Calculated properties

MgSnN2 (Pna21), (010) surface, ending in MgSnN2 over MgSnN2, pattern: 2 of 2 that end so
functional: r2SCAN
change in distance of the outermost N atoms from the slab midplane on relaxation: -0.02 Å
change in distance of the outermost Sn atoms from the slab midplane on relaxation: -0.18 Å
change in distance of the outermost Mg atoms from the slab midplane on relaxation: -0.12 Å

CrAu4 (I4/m), (121) surface, ending in CrAu4 over CrAu4
functional: r2SCAN
change in distance of the outermost Au atoms from the slab midplane on relaxation: 0.04 Å
change in distance of the outermost Cr atoms from the slab midplane on relaxation: -0.06 Å